Calculated properties

| Formula | Symmetry | System | Functional | Remark | Result |
|---|---|---|---|---|---|
| (101) surface of α-cristobalite SiO$_{2}$ with 4.9 Q³ silanols/nm² | - | band of the rock of CH3 bonded to Si (mixed with the antisymmetric Si-C stretch of CH3 bonded to Si; the 2nd highest in wavenumber of 3 such; 2 modes per cell) at the reacting site before the step O-SiMe3* + MgCp2 → O-Mg(C5H5)* + Si(C5H5)Me3 (earlier: SiMe3(NMe2) binds at O-H and loses NMe2 as HNMe2), supercell cross-section 1.6 nm² | r2SCAN+rVV10 | not checked against measurements | I$_{IR}$ per cell (E ⊥ surface) 0.0 km/mol |
| amorphous In-Ga-Zn-O (In:Ga:Zn = 3:1:1) | - | O atom (bonded to 3 In and 1 Ga; 2.88 Å from the defect) at an O vacancy (charge 0; the missing O was bonded to 3 In; nearest metals In at 1.7 Å, In at 1.9 Å, In at 2.0 Å, In at 3.6 Å and Zn at 3.7 Å) | HSE06 on r2SCAN geometries | such values missed their lab check; a learned potential made the glass | C_Q(¹⁷O) 3.63 MHz |
| Ba/Nb co-doped tetragonal HfO$_{2}$ (P42/nmc) with 3.12% Ba and 6.25% Nb on the cation sites | - | zero stress, one Hf$_{29}$Nb$_{2}$BaO$_{64}$ special quasirandom structure (SQS) | r2SCAN | the same calculation in r2SCAN+rVV10 missed its lab check; the tetragonal cell is distorted, and is tetragonal only on average | energy above the polar orthorhombic phase (Pca2_1) 43.0 meV per formula unit |
| V at the Cu(111)/3C-SiC(111) coincidence interface with Si-terminated SiC | - | area per solute 0.72 nm², supercell with 13:9 surface cells, rotation angle 13.9°, in-plane strains in SiC of -1.4% and -1.4% | RPBE | the same calculation in r2SCAN missed its lab check; an idealized interface, with no sites tried inside the SiC; the conductor would break within itself first; includes a transfer of charge that parted faces wouldn't have | solute-induced change in the work of separation per solute atom in the Rice-Wang model, solute on the SiC side after fracture (negative = embrittling) 0.15 eV |
| amorphous GaZnO_x (Ga/Zn = 1/5) | - | O atom (of a hydroxyl; neighbours Zn at 1.99 Å (which has 4 O), Zn at 2.09 Å (4 O), Zn at 2.10 Å (4 O); H at 0.968 Å; 0.97 Å from the defect) at interstitial H (charge +1; as a hydroxyl; nearest metals Zn at 2.4 Å, Zn at 2.6 Å, Zn at 2.6 Å, Zn at 3.0 Å and Ga at 3.0 Å), broadened by 1 eV, energy scale aligned to the experimental peak of ZnO | LAK with a full core hole on r2SCAN geometries | not checked against measurements; a learned potential made the glass | height of the only peak in the O K-edge absorption cross-section 1.23 Mb |
| 2H-WSe$_{2}$ (space group P63/mmc) with V replacing 4.17% of the W atoms (6.7×10²⁰ cm⁻³) | - | layered crystal in bulk form, neutral dopant superlattice, r2SCAN+rVV10 cell parameters of the undoped host, SOC excluded | r2SCAN on r2SCAN+rVV10 geometries | the same calculation in HSE06 missed its lab check | optical effective mass of the undoped host at the same hole concentration in the rigid-band approximation 0.858 m₀; unscreened plasma frequency ħω_p (rigid-band model of the undoped host, same hole density) 1.04 eV |
| β-Ga$_{2}$O$_{3}$ | C2/m, #12 | Ca–Ge complex (Ca$_{\mathrm{Ga}}$–Ge$_{\mathrm{Ga}}$), charge +1, spin 1/2, on the Ga site with 4 O at a mean 1.84 Å and the Ga site with 6 O at a mean 2.00 Å, about C1 symmetry, nucleus: Ge with 4 O at 1.73 to 1.77 Å, part of the defect, 4.85 Å from the atom with the most spin | HSE06 | the isotropic part lacks core polarization | germanium-73 hyperfine tensor eigenvalue closest to zero 0.05 MHz; germanium-73 hyperfine tensor eigenvalue with the middle absolute value 0.12 MHz; largest-magnitude principal value of the ⁷³Ge hyperfine tensor 0.13 MHz |
| interstitial N transport along the Σ5 (310)[001] symmetric tilt grain boundary of CsCl-prototype RhAl | - | - | r2SCAN | not checked against measurements | segregation energy relative to the same defect in bulk RhAl (negative = favourable) -2.76 eV |
| InP | F-43m, #216 | ordered substitutional alloy with Al occupying 1/8 of the In sites, electrically neutral F-43m cell of In$_{7}$AlP$_{8}$, tensile test along [111], fully relaxed apart from the imposed strain | r2SCAN | - | energy relative to the unstrained structure at 1% tensile strain 0.9 meV/atom; energy relative to the unstrained structure at 2.5% tensile strain 5.7 meV/atom; energy relative to the unstrained structure at 5% tensile strain 22.2 meV/atom; energy relative to the unstrained structure at 7.5% tensile strain 48.8 meV/atom; energy relative to the unstrained structure at 10% tensile strain 84.2 meV/atom; energy relative to the unstrained structure at 12.5% tensile strain 126.5 meV/atom |
| zinc-blende BN | - | C–C complex (C$_{\mathrm{B}}$–C$_{\mathrm{B}}$), charge -1, spin 1/2, about C1 symmetry, nucleus: C with 2 N at 1.43 to 1.44 Å and 1 C at 1.45 Å, part of the defect and with the most spin | DD-PBE0 on HSE06 geometries | this charge is never the stable one | isotropic ¹³C hyperfine coupling constant 631 MHz; ¹³C anisotropic hyperfine parameter b (A∥ = a + 2b) 53.2 MHz; ∫(ρ↑ − ρ↓) dV over the atom's Voronoi cell 0.508 electrons |
| alpha-Al$_{2}$O$_{3}$ | R-3c, #167 | Os substitutional on Al (Os$_{\mathrm{Al}}$), charge 0, spin 1/2, about C3 symmetry, nucleus: O with 4 Al at 1.84 to 1.98 Å, 3.85 Å from the atom with the most spin, mean of 3 alike | PBEsol on HSE06 geometries | - | ¹⁷O Fermi contact term -1.76 MHz; anisotropic part b of the ¹⁷O hyperfine interaction (A∥ = a$_{iso}$ + 2b) -0.49 MHz; ¹⁷O quadrupolar coupling constant C$_{Q}$ 2.13 MHz; ∫(ρ↑ − ρ↓) dV over the atom's Voronoi cell 0.002 electrons |
| Al(iPr-amd)Cl adsorbed on Al-terminated Ni2Al3(10-11) | - | iPr-amd: N,N'-diisopropylacetamidinate | rev-vdW-DF2 | - | longest C-N bond length in the adsorbate 1.57 Å; d_Al–Cl of the adsorbed species 2.17 Å |
| otherwise adsorbate-free GaAs(110) slab with an applied in-plane strain of −3.0% | - | reaction CH3* + H* → CH4(g) (recombinative desorption) at two bonded surface atoms (Ga-CH3 and As-H), periodic surface cell, 1.27 nm² | r2SCAN+rVV10 | this method missed its lab check on barriers; a higher saddle may lie on the way | forward activation energy 1.49 eV; reverse barrier from the adsorbed products 1.89 eV |
| initially bare TaN(100) in its cubic phase, after O-for-N substitution of 1.3 N per nm² at 2 O per N | - | 0.77 nm^2 surface supercell | r2SCAN+rVV10 | a rebuilt layer, which a real surface needn't reach; r2SCAN+rVV10's magnetism here may be an artefact; the starting surface has a lower form | mean Bader charge per added oxygen atom bonded to 2 Ta -1.20 e; mean O-Ta bond length for added oxygen bonded to 2 Ta 1.910 Å |
| SiO$_{2}$ on the {0001} faces of 4H-SiC | - | C atom (bonded to 4 Si at 1.86 to 1.90 Å; 3.2 Å from the defect's centre; 0.7 Å into the 4H-SiC from the interface at the C face (000-1) of 4H-SiC) at Si on C's site (charge 0; 0.4 Å into the 4H-SiC from the interface at the C face (000-1) of 4H-SiC) in a stack | r2SCAN ΔSCF on HSE06 geometries | atoms' shifts narrowly missed their lab check; one small model of the interface | C 1s XPS chemical shift from the mean binding energy in the defect-free 4H-SiC interior 0.08 eV |
| BH$_{3}$ on Pt(111) | - | - | rev-vdW-DF2 | - | shortest adsorbate-to-substrate B–Pt bond distance 2.13 Å; shortest adsorbate-to-substrate H–Pt bond distance 1.79 Å; d_B–H of the adsorbed species 1.34 Å |
| an O vacancy with 2 N in place of 2 O beside it near the interface of amorphous HfO2 on amorphous In2O3 | - | 5.4 Å into the amorphous HfO2 from interface 1 | HSE06 | one site in one model; a nearby site is lower; a lower state of another sort isn't counted; a lower structure may be missing; involves a charge at which two N have bonded as N2 or its anion; the defect moves or rebonds away from this site; an unsure charge correction; not checked against measurements | energy of the passivating reaction with atom exchange against N$_{2}$ and O$_{2}$ molecules (negative when exothermic), Fermi level mid-gap in amorphous In$_{2}$O$_{3}$ 2.13 eV |
| β-Si3N4 | P63/m | Hg on Si's site, charge -3, spin 1/2, about Cs symmetry, nucleus: N with 3 Si at 1.74 to 1.75 Å, 3.33 Å from the atom with the most spin, mean of 2 alike | DD-PBE0 on HSE06 geometries | this charge is never the stable one | isotropic hyperfine parameter A$_{iso}$ of ¹⁴N 3.54 MHz; axial part b of the ¹⁴N hyperfine interaction (A∥ = a$_{iso}$ + 2b) 0.95 MHz; ¹⁴N NQCC -2.45 MHz; ∫(ρ↑ − ρ↓) dV over the atom's Voronoi cell 0.029 electrons |
| aqueous conversion of [Co(C6H18N4)(H2O)2]²⁺ (octahedral, quartet, ligand bound by 4 amine N) to [Co(C6H18N4)(H2O)]²⁺ (trigonal bipyramidal, quartet, ligand bound by 4 amine N) | - | balanced by liquid water; ligand, in any protonation state: triethylenetetramine | LC-ωPBE-D3(BJ)/SMD//B3LYP-D4 with no outer waters | not checked against measurements | standard-state Gibbs free energy change (25 °C) -3.3 kJ mol⁻¹ |
| oxygen-vacancy–hydrogen complex near the interface of an amorphous Al$_{2}$O$_{3}$ film on amorphous SiO$_{2}$ | - | distance from interface 1 into the amorphous Al$_{2}$O$_{3}$: 2.1 Å | TASK | one site in one model; one charge is only metastable; the glass itself may hold the carrier; the passivant doesn't stay bonded at the defect; its depth differs with its charge; the same calculation in HSE06 missed its lab check | +2/+1 CTL referenced to the VBM of amorphous Al$_{2}$O$_{3}$ -0.58 eV |
| antipolar orthorhombic (Pbca) HfO2 with Gd on 6.25% of the cation sites and compensating vacancies on 1.56% of the O sites | - | clamped to the polar phase's (111) plane at +3% biaxial strain, in its own lowest orientation, one quasi-random Hf30Gd2O63 cell | LDA | not checked against measurements; 4f levels left out | calculated band gap (counting any defect levels) 4.02 eV |
| the transition state of the gas-phase oxidative addition Pt(CH2CHCH2)2 + HCl → PtH(CH2CHCH2)2Cl | - | singlet path | ωB97X-D3(BJ) | - | imaginary frequency ν‡ (absolute value) 675 cm-1; overall charge on the first reactant's atoms by Hirshfeld (stockholder) partitioning 0.33 e |
| pristine Ta(110) | - | ordered monolayer of the thiol C11H24S (R-SH → RS* + ½ H2, R = undecyl), packing density 4.35 molecules/nm², 1 per supercell | rev-vdW-DF2 | this kind of calculation missed its lab check; such changes were mostly too negative | coating-induced work function change -2.36 eV |
| thermal ALD of ZrAl3 on Al-terminated D023-ZrAl3(110) from ZrBr4, then Al(CH3CH(CH2)CH3)3 | - | doses: 10 Pa for 2 s then 100 Pa for 10 s, with 5 s purges | a mean-field microkinetic model on r2SCAN+rVV10//rev-vdW-DF2 (worse than guessing on published processes) | this model missed its lab check; the cycles deposit an excess of the co-reactant's metal, off the film's composition; the co-reactant alone keeps depositing its own metal | net number of Al atoms deposited per unit area per cycle at 200 °C 18000 atoms/nm²; net number of Zr atoms deposited per unit area per cycle at 200 °C 2.9 atoms/nm²; net number of Al atoms deposited per unit area per cycle at 300 °C 1.1e+06 atoms/nm²; net number of Zr atoms deposited per unit area per cycle at 300 °C 3.7 atoms/nm² |
| o-HfO$_{2}$ | Pca2$_{1}$, #29 | Ti substitutional on Hf (Ti$_{\mathrm{Hf}}$), charge +2, spin 1, about C1 symmetry, nucleus: O with 1 Ti at 1.91 Å and 2 Hf at 2.23 to 2.54 Å, 2.78 Å from the atom with the most spin | HSE06 | a lower, rearranged state exists; the electron may be partly the host's own | ¹⁷O HFC principal value A$_{ii}$ (lowest in magnitude) 11.9 MHz; ¹⁷O principal hyperfine coupling constant (middle by magnitude) 12.6 MHz; principal component of A(¹⁷O) with the largest absolute value -102 MHz; core-polarization contribution to the ¹⁷O isotropic hyperfine coupling constant 33.5 MHz |
| aqueous conversion of [In(C3H7NO2)(OH)(H2O)4]²⁺ (octahedral, singlet, ligand bound by 1 carboxyl O, protonated at amine N) to [In(C3H6NO2)(H2O)4]²⁺ (octahedral, singlet, ligand bound by 1 amine N and 1 carboxyl O) | - | balanced by liquid water; ligand, in any protonation state: L-alaninate | LC-ωPBE-D3(BJ)/SMD//B3LYP-D4 with no outer waters | not checked against measurements | standard-state Gibbs free energy change (25 °C) -9.7 kJ mol⁻¹ |
| bare monoclinic ZrO2(001) | - | ordered monolayer of the amine C6H7N (R-NH2 → RNH2*, R = phenyl), 3.73 molecules per nm², 1 per cell | rev-vdW-DF2 | - | avg. no. of bonds to substrate 1 per molecule; d(N_mol–Zr_surf) 2.43 Å |
| otherwise H-terminated Ge(110) | - | reaction GeH3SiH3(g) → GeH3* + SiH3* (dissociative adsorption) at two bonded surface atoms (bare Ge and bare Ge), periodic surface cell, 1.36 nm² | rev-vdW-DF2//r2SCAN+rVV10 | not checked against measurements; other bonds change too; the product isn't quite the equation's | reaction energy from separated reactants to product -0.27 eV |
| zinc-blende SiC | - | W substitutional on Si (W$_{\mathrm{Si}}$), defect charge +1, spin moment 1 μ$_{B}$, 1×10²⁰ defects per cm³, phonon-electron scattering not included | r2SCAN + T-matrix and Boltzmann transport | this method missed its lab check on dopants that give free carriers; the defect's scattering is probably a little low; leaves out scattering by the defect's spin or reorientation; the force constants are rough | κ$_{lat}$(200 K) 179 W/mK; κ$_{lat}$(400 K) 128 W/mK; κ$_{lat}$(600 K) 98.5 W/mK |
| a Si dangling bond (backed by three O) near the interface of SiO2 on Si(001) | - | 3.1 Å into the amorphous SiO2 from interface 1, total charge 0, reaction: Si-H + H2O → Si-OH + H2 | r2SCAN | one path at one site in one model; not checked against measurements | ΔE‡ (forward) 1.69 eV; reverse activation energy 2.42 eV; reaction energy -0.73 eV |
| 2nd TS of Al-N scission in AlN wet etching (etchant HF, water solvent, cluster model Al(NH$_{2}$)$_{2}$(NH$_{3}$)-NHAl(NH$_{2}$)$_{2}$(NH$_{3}$)) | - | 3 further explicit waters, etchant at 1 mol/L, a path on which the metal first binds the new group; at this point: Al-N breaks | ωB97M-V/SMD//B3LYP-D4 | - | Al(central)–N(leaving) Wiberg index 0.14; intrinsic atomic orbital (IAO) charge on the Al center 1.42 e; net atomic charge of the leaving N from IAO population analysis -1.04 e |
| wurtzite GaN | P63mc | Sc on Ga's site next to a vacancy of N, charge -1, spin 1, about Cs symmetry, nucleus: Sc with 3 N at 2.11 to 2.13 Å, part of the defect and with the most spin | DD-PBE0 on HSE06 geometries | the ground state is unsure | ∫(ρ↑ − ρ↓) dV over the atom's Voronoi cell 0.478 electrons |